Computed values

Formula  Symmetry  System  Functional  Remark  Result  measured
trigonal MoN  P3m1, No. 156  Sc-for-Mo substitution (ScMo), 1 out of 18  r2SCAN+SOC  -  average DOS within approximately ±0.4 eV of the Fermi level 0.516 states/eV per atom  -
rhombohedral CGe$_2$Si  R3m, No. 160  neutral missing Ge atom (VGe) (4-fold site), calculated in a cell of 28 atoms  r2SCAN+rVV10  doubtful: the average over energy may be far from the value at the Fermi level itself, and can even change the other way  average DOS within approximately ±0.4 eV of the Fermi level 0.102 states/eV per atom  -
hexagonal ordered YTe$_{0.5}$S$_{0.5}$  P6$_3$/mmc, No. 194  neutral missing S atom (VS), calculated in a cell of 32 atoms  r2SCAN  -  average DOS within approximately ±0.4 eV of the Fermi level 0.427 states/eV per atom  -
L12 CoPt$_3$  -  -  HISS  -  average DOS within approximately ±0.4 eV of the Fermi level 0.472 states/eV per atom; electron spin polarization in an energy window around E$_F$ 4.09 %; maximum local spin moment 2.507 Bohr magnetons  ordered moment = 1.64 μB (L1_2 ordered, for Co, bulk, chemically ordered, polarized neutron scattering)